Within r2SCAN, GaAlAs2 (P-4m2) with Cd on 12.5% of the Al sites (1.4×10²¹ cm⁻³) (ordered alloy, periodic array of neutral dopants, at the undoped r2SCAN lattice, no spin-orbit coupling) (remark: not checked against measurements) is found to have a free-hole count per dopant of 1.